Q: What does DFT-r2SCAN give for Cr₃NNi (space group No. 11)?
A: The plasma frequency is 1.88 eV, the rms Fermi velocity is 1.66 ×10⁵ m/s, the resistivity times mean free path is 24.4 ×10⁻¹⁶ Ω m², the lowest plasma frequency is 1.22 eV, the highest plasma frequency is 2.18 eV and the resistivity times mean free path along best axis is 18.6 ×10⁻¹⁶ Ω m².

Task: estimate the DFT-r2SCAN result for Ga₆La₂Mg (space group No. 164).
Answer: plasma frequency 3.34 eV, rms Fermi velocity 5.54 ×10⁵ m/s, resistivity times mean free path 28.4 ×10⁻¹⁶ Ω m², lowest plasma frequency 3.01 eV, highest plasma frequency 3.49 eV and resistivity times mean free path along best axis 25.5 ×10⁻¹⁶ Ω m²